PtCuSn2 (P-3m1), (02-21) surface
functional: r2SCAN
work function: 4.4 eV

Zr4AlC3 (P63/mmc), interstitial B
functional: r2SCAN
binding energy of one added B atom: 0.47 eV
volume that one added B atom takes up: -6.1 Å³
change of the cell's net moment with one B atom added: 0.00 μB

CCoHo (P4₂/mmc)
functional: r2SCAN
shear modulus: 69 GPa
Young's modulus: 178 GPa

OPt₃₂ (Pm3̄m), nonmagnetic calculation
functional: r2SCAN
computed band gap: 0.0 eV

Hg₃MgS₄ (P4̄3m)
functional: derived from HSE06, and from the study of doping limits (r²SCAN+rVV10, against HSE06's band edges)
span between the two doping limits: 1.42 eV

ScW₂ (Fd3̄m), (111) surface plane
functional: r2SCAN
work function: 3.0 eV

Hf₂ScSn (Cmcm), Oᵢ defect
functional: r2SCAN
binding energy of one added O atom: 5.42 eV
volume that one added O atom takes up: 2.3 Å³
change of the cell's net moment with one O atom added: 0.00 μB

IrSiTe (Pbca), (001) surface plane
functional: r2SCAN
ionization energy: 5.5 eV

Sr3LaV3O10 (P4/mmm), neutral V vacancy
functional: r2SCAN
change of the net moment by a vacancy: -2.68 μB

P₄SiSnZn₂ (I4̄)
functional: DD-r²SCANH with spin-orbit coupling
computed band gap: 1.9 eV

SbSe₄Te (P1̄)
functional: r²SCAN+rVV10
share of the equilibrium shape on its main form of face: 45 %
flatness of the equilibrium shape: 1.54
sphericity of the equilibrium shape: 0.84

SSc₂Se₂ (C2/m)
functional: r²SCAN+rVV10
density: 4.08 g/cm³
energy above competing phases: 7 meV/atom
cohesive energy: 5.43 eV/atom

rhombohedral FLaO
functional: r²SCAN+rVV10
net moment: 0.0 μB/atom

As₂MgZn₂ (P3̄m1)
functional: r²SCAN+rVV10
bulk modulus: 72 GPa

Bi₃Se₄ (R3̄m)
functional: vdW-DF-cx
net moment: 0.0 μB/atom

BiBrSe₂Sn (C2/m)
functional: r²SCAN+rVV10
bulk modulus: 32 GPa

Bi₃SbSe₆ (Cm)
functional: r²SCAN+rVV10
density: 7.09 g/cm³
energy above competing phases: 5 meV/atom
cohesive energy: 3.06 eV/atom

Gd₂MoO₆ (C2/c)
functional: r²SCANh
volume: 13 Å³/atom

DyRhSi (Pnma), (201) surface
functional: r2SCAN
work function: 3.6 eV

Cd₄MgTe₅ (I4̄), (132) surface plane
functional: r²SCAN+rVV10
surface energy: 0.4 J/m2

α-Ta
functional: r2SCAN
density: 16.65 g/cm³
energy above competing phases: 9 meV/atom
cohesive energy: 7.96 eV/atom
states at Fermi level: 1.23 per eV per atom
experimental value: density = 16600 kg/m³ (at STP), cohesive energy = 186.8 kcal/mol (298 K)

C₂CaCo (Amm2)
functional: r2SCAN
volume: 13 Å³/atom

Al2BiP (I-42d), neutral Al vacancy, Al-rich
functional: r2SCAN
defect formation energy: 3.1 eV

In₂Se₆Zn₃ (Cm)
functional: r²SCAN+rVV10
density: 5.38 g/cm³
energy above competing phases: 16 meV/atom
cohesive energy: 3.15 eV/atom